Task: estimate the PET-OMat-S (machine-learned potential) result for rhombohedral YTaP₂Cl₂ (space group R-3m).
Answer: Hill-averaged shear modulus G_H 16.36 GPa, Young's modulus (Voigt–Reuss–Hill average) 45.09 GPa, second-order elastic constant C11 93.31 GPa, second-order elastic constant C12 68.28 GPa, second-order elastic constant C13 48.64 GPa and second-order elastic constant C33 62.82 GPa

Task: estimate the SevenNet-l3i5 (machine-learned potential) result for monoclinic ordered In₀.₈Al₀.₂Sb₀.₂As₀.₈ (space group Cm).
Answer: Hill-averaged shear modulus G_H 21.16 GPa, Young's modulus (Voigt–Reuss–Hill average) 55.66 GPa, ν (Hill average) 0.315, H_V (empirical estimate) 3.195 GPa, polycrystalline longitudinal elastic wave velocity v_l 3.931 km s⁻¹ and aggregate shear-wave velocity V_S 2.042 km s⁻¹

Task: estimate the SevenNet-0 (machine-learned potential) result for rhombohedral ordered ScIn₀.₅Ga₀.₅S₃ (space group R3).
Answer: Hill-averaged shear modulus G_H 24.57 GPa, Young's modulus (Voigt–Reuss–Hill average) 66.56 GPa, second-order elastic constant C11 113.4 GPa, second-order elastic constant C12 65.30 GPa, second-order elastic constant C13 55.06 GPa and second-order elastic constant C33 109.8 GPa

Q: What does DFT (PBE) give for monoclinic In₂Ga₂N₃As (space group Pm)?
A: The Hill-averaged shear modulus G_H is 49.61 GPa, the Young's modulus (Voigt–Reuss–Hill average) is 128.6 GPa, the ν (Hill average) is 0.296, the H_V (empirical estimate) is 7.492 GPa, the polycrystalline longitudinal elastic wave velocity v_l is 5.288 km s⁻¹ and the aggregate shear-wave velocity V_S is 2.849 km s⁻¹.